First-principles data

According to r2SCAN, Bi-doped Σ9 (221)[1-10] symmetric tilt grain boundary of fcc Au (preferred segregation site, areal solute density 1/0.77 nm⁻²) has a minimum Bi-Au distance from the solute of 2.80 angstrom, a Bader charge on the Bi solute atom of 0.82 e and a bismuth solute atomic volume from Voronoi analysis of 21.0 Å^3.
At the RPBE level, Ru at the Σ3 [1-10] symmetric tilt grain boundary with (111) boundary plane in bcc Mo (1.45 at/nm² of solute) (remark: the same calculation in r2SCAN missed its lab check) shows a segregation energy at the most favorable segregation site, referenced to the lowest-energy bulk Mo site (negative means segregation is favorable) of -1.08 eV.